Calculated properties

formula	symmetry	case	theory	remark	surface energy [J/m2]
MgTiZn2	Fm-3m	(110) surface, 4.5 Å film	HSE12	doubtful: it includes the strain energy of another functional's geometry	1.1
NaMoF6(001) surface	No. 225	thickness t = 4.2 Å	DFT-r2SCAN	-	0.1